DFT results

With r2SCAN meta-GGA, we obtain for CaAuBi (space group No. 129) a calculated energy band gap of 0.0 eV.
With HSE06 hybrid DFT, we obtain for Co2NiAl2 (space group No. 160) a calculated energy band gap of 0.0 eV.
Calculations on Mo3Si4C7 (space group No. 160) with DFT (PBEsol) yield an E_form of 0.1 eV atom⁻¹.
Calculations on CdHgZn2S4 (space group No. 40) with Stillinger-Weber (force field) yield a modulus of rigidity (Hill average) of 30.50 GPa, a Hill-averaged Young's modulus of 80.84 GPa, an ω_max(Γ) of the simulation cell of 450.8 1/cm, an E − E(I-4 ordering) of 7.461 meV per atom, a Poisson's ratio (Voigt–Reuss–Hill average) of 0.325 and a longitudinal sound speed in the polycrystalline material of 4.702 km s⁻¹.
Calculations on Sn6TeSe (space group No. 25) with DFT (PBEsol) yield a V/N of 28 Å³/atom.
Calculations on LaCr7O12 (space group Im-3) with DFT (PBEsol) yield an E_form of -2.1 eV atom⁻¹.
Calculations on Pt5LiAg2 (space group No. 139) with vdW-DF3-opt2 (remark: doubtful: it includes the strain energy of another functional's geometry) yield an E_form of -0.2 eV atom⁻¹.
Calculations on C2H4Sb4 (space group No. 14) (+2% biaxial strain in the (010) plane) with optB88-vdW yield a near-Fermi-level density of states (DOS, window half-width ≈ 0.4 eV) of 0.153 states/eV per atom.
Calculations on Ag5In2 (space group Cccm) with PET-OMat-S (machine-learned potential) yield a V/N of 20 Å³/atom.
Calculations on Au2ZnO4 (space group No. 88) with DFT (PBEsol) yield a V/N of 12 Å³/atom.
With DFT (PBEsol), we obtain for CaCuFeGe2 (space group No. 119) (+2.4% biaxial strain in the (001) plane, other dimensions held) (remark: not the ground state) an average nearest-neighbor distance of 2.581 Å, a minimum first-shell distance around Ca of 3.216 Å and a maximum distance from Ca to its first-shell neighbors of 3.296 Å.
With r2SCAN meta-GGA, we obtain for Nb6MoPd (space group No. 139) (-1% biaxial strain in the (110) plane) a relative change in the (110) interplanar spacing of 1.113 %.